Calculated properties

Q: What does DFT-r2SCAN give for the (121) surface of Ge3N4 (Imma)?
A: The ionization energy is 5.30 eV.

Q: What does DFT-r2SCAN give for the (010) surface plane of B4C (Cm, No. 8)?
A: The ionization energy is 5.53 eV.